Calculated properties

interstitial O near the interface of SiO2 on the polar faces of 4H-SiC (model 3), 2.8 Å into the amorphous SiO2 from interface 1, the Si face, (0001), of 4H-SiC against SiO2, bonded to 2 Si at charge 0, bonded to 2 Si at charge -2
functional: HISS
remark: one site in one model; shallow levels aren't counted; the defect moves or rebonds away from this site
thermodynamically stable charge state with EF at the 4H-SiC valence band maximum: 0.00 e
most stable charge state when EF lies at the CBM of 4H-SiC: -2 e